Formula & Space group & System & Method & Remark & Result \\
\hline
δ′-dititanium nitride & - & N/Ti site exchange, charge: 0 & r²SCAN & ends as another defect, in which an exchanged atom lies far from the site that it was given & energy to exchange two nearby atoms 8.75 eV \\
orthorhombic Ge1 Mn1 Y1 & Pnma & (100) slab, top layer Y, then Mn & r²SCAN & - & outer atoms move out from slab middle (Y) -0.16 Å \\